Calculations on the band of the Si-O stretch of OH bonded to Si (mixed with the bend of OH bonded to Si; motion of the slab's own bonds; the higher in wavenumber of 2 such; one mode per cell) at the reacting site before the step O-H* + SiMe3(OEt) → O-SiMe2(OEt)* + CH4 on a-SiO2 terminated by OH at an areal density of 4.1 nm⁻² (computational cell 1.5 nm² in area) with r2SCAN+rVV10 (remark: not checked against measurements; one small patch, and a learned potential made the glass) yield an IR intensity per cell with the field normal to the surface of 1.9 km/mol.
Calculations on the etch step (*N)2(*NH)Si(CF3) + HF(g) → (*N)2(*NH)SiF + CHF3(g) (HF replacing CF3) on β-phase Si3N4 (0001) surface functionalized with NH2 at 6.0 groups/nm² and NH at 6.0 groups/nm² (simulation box with 1.50 nm² in-plane area) with transition-state theory on HSE06-D3(BJ)//r2SCAN+rVV10 with a ωB97M-V cluster correction (remark: r2SCAN+rVV10 missed its lab check on barriers; a higher saddle may lie on the way; a lower path may exist) yield a log10 of the rate of passage through the TS in s⁻¹ per free site from the gas-phase reactant at 1 Torr and 25 °C of -32.3, a log10 of the rate of passage through the TS in s⁻¹ per free site from the gas-phase reactant at 1 Torr and 250 °C of -16.7, a log10 of the rate of passage through the TS in s⁻¹ per free site from the gas-phase reactant at 1 Torr and 600 °C of -8.3, a log base 10 of the per-second reaction rate constant of the adsorbed species at 25 °C of -31.2, a log base 10 of the per-second reaction rate constant of the adsorbed species at 250 °C of -11.7 and a log base 10 of the per-second reaction rate constant of the adsorbed species at 600 °C of -1.2.
With r2SCAN+rVV10//rev-vdW-DF2, we obtain for HCO adsorbed on Ru(10-15) precovered with 1.8 (EtCp) per nm² (1.69 nm² cell) (remark: the same calculation in rev-vdW-DF2 missed its lab check on clean surfaces; the clean surface's cell may differ in width) a ΔE_ads relative to the clean surface (positive = weaker adsorption) of 0.23 eV.
Calculations on the reaction Rh(cod)(Cp)* → Rh(Cp)* + cod* on Rh(111) precovered with 5.1 H per nm² (1.57 nm² cell, cod: 1,5-cyclooctadiene) with rev-vdW-DF2 (remark: this method missed its lab check on clean surfaces' barriers; any barrier to entering the layer is left out; DFT didn't follow the whole path) yield an apparent activation energy relative to the gas-phase reactant of 0.15 eV.
With DFT-PBEsol, we obtain for Hf0.5Zr0.5O2 (polar orthorhombic Pca2₁) doped with Y on 12.5% of the cation sublattice and charge-balanced by vacancies on 3.12% of O sites (film constrained in plane to the (001) net of the polar phase, biaxially strained by +2%, own lowest-energy orientation, alloy modeled by one Hf14Zr14Y4O62 SQS) (remark: not checked against measurements) a total energy difference with respect to the Pca2_1 ferroelectric film of -15.1 meV per formula unit.
Calculations on substitutional Pd on the Zn site (Pd_{Zn}) in wurtzite ZnO (charge -1, spin 1/2, about Cs symmetry, nucleus: O with 4 Zn at 1.98 to 1.99 Å, 3.09 Å from the atom with the most spin) with r2SCAN on HSE06 geometries (remark: in a test radical the isotropic part was over 25% off the all-electron value) yield a ¹⁷O isotropic hyperfine coupling constant of -26.0 MHz and an anisotropic ¹⁷O hyperfine coupling constant b (A∥ = a + 2b) of -3.65 MHz.
With HSE06 on r2SCAN geometries, we obtain for a Zn atom (bonded to 4 O; 3.52 Å from the defect) at an O vacancy with one H 4.6 Å away (charge -1; as H on metal; the missing O was bonded to 3 In and 1 Zn; the metals nearest to the vacant site are In at 1.7 Å, In at 2.3 Å, In at 2.5 Å, In at 2.5 Å and Zn at 3.5 Å) in amorphous In-Zn oxide (In:Zn = 1:1) (remark: such values missed their lab check; a learned potential made the glass; it may ionize in a larger cell; metals trap two of the electrons, and in HSE06 such forms are almost never as stable as charge +1) a zinc-67 quadrupolar coupling C_Q of 24.8 MHz.
Calculations on SiH3N(CH3)2* → N(CH3)2* + SiH3* on the (100) face of CoSi, Co/Si-terminated, with 1.3 iPr-amd nm⁻² preadsorbed (1.56 nm² cell, iPr-amd: N,N'-diisopropylacetamidinate) with rev-vdW-DF2 (remark: this method missed its lab check on clean surfaces' barriers; the program warned about an electronic state; only an estimate, as no saddle converged) yield an apparent activation energy relative to the gas-phase reactant of -0.08 eV.